DFT results

Q: What does r2SCAN+rVV10 give for a neutral Ga atom on Al's site in clean AlN(0001) slab with Al adatoms in 2×2 periodicity (lateral cell size 1.00 nm²) (remark: this method missed its lab check)?
A: The segregation energy from the fifth atomic layer to an adatom's place (negative if favourable) is -2.46 eV, the segregation energy from the fifth atomic layer to the top atomic layer (a site that bears an adatom) (negative if favourable) is -0.84 eV, the segregation energy from the fifth atomic layer to the top atomic layer (a threefold site) (negative if favourable) is -0.32 eV and the segregation energy from the fifth atomic layer to the third atomic layer (negative if favourable) is -0.01 eV.

Q: What does RPBE//r2SCAN+rVV10 give for a neutral In atom on Ga's site in clean GaN(0001)-2×2 with Ga adatoms (1.05 nm² cell) (remark: r2SCAN+rVV10 missed its lab check)?
A: The segregation energy from the fifth atomic layer to an adatom's place (negative if favourable) is -1.45 eV, the segregation energy from the fifth atomic layer to the top atomic layer (a site that bears an adatom) (negative if favourable) is -0.82 eV, the segregation energy from the fifth atomic layer to the top atomic layer (a threefold site) (negative if favourable) is -0.59 eV and the ΔE_seg from the 5th to the 3rd atomic layer (negative favours segregation) is -0.03 eV.